First-principles data

PET-OMAD-S+D3(BJ) (machine-learned potential) run on rhombohedral Bi2Se3, under uniaxial strain of -1.5% in the [0001] direction finished: strain energy Es = 0.711 meV per atom, uniaxial normal stress (compression negative) = -0.573 GPa